Calculated properties

La2InTe in P4/mmm by r2SCAN+rVV10 → enthalpy of formation -1.16 eV/atom
anhydrite (CaSO4) in Cmcm by DFT-r2SCAN → enthalpy of formation -2.40 eV/atom [experiment: formation enthalpy -1434.5 kJ/mol (298 K, anhydrous)]